First-principles data

## gaseous Nb(SiMe3)F4⁻, doublet, anion of: tetrafluoro(trimethylsilyl)niobium
ωB97X-D3(BJ) results
Nb-Si distance: 2.588 Å
shortest Nb-F distance (center to ligand): 1.898 Å
longest Nb-F distance (center to ligand): 1.989 Å
smallest F-Nb-F angle: 89 degrees
largest F-Nb-F angle: 176 degrees
smallest F-Nb-Si angle: 89 degrees